Computed values

1. FeNb4Ta3 (P4/mmm, tetragonal), ferromagnetic order: mBEEF net magnetic moment 0.08 μB per atom
2. C8H20AsLiO4 (C2/c), at 6 GPa: r²SCAN+D3(BJ) net magnetic moment 0.06 μB per atom
3. MnH12TeO9 (R3), at 3 GPa: mBEEF net magnetic moment 0.22 μB per atom
4. C12H11Cl3CoN6 (P-1, triclinic), under 1 GPa: rVV10 net magnetic moment 0.09 μB per atom
5. Ni2Co3 (P4/mmm, tetragonal), +1.5% (110) biaxial strain: PBEsol+SOC net magnetic moment 1.25 μB per atom [experimental value: unstrained Co0.6Ni0.4 (alloy, Fm-3m): saturation moment per atom = 1.33 μB]
6. WZn2MnO6 (P1, triclinic), moments aligned ↑↑↓: BLYP net magnetic moment 0.17 μB per atom
7. Ni7Ru3 (C2/m, monoclinic): DFT-PBEsol net magnetic moment 0.11 μB per atom
8. ordered MoIn0.5Ga0.5O4 (Imm2, orthorhombic), under 7.5 GPa: LAK net magnetic moment 0.17 μB per atom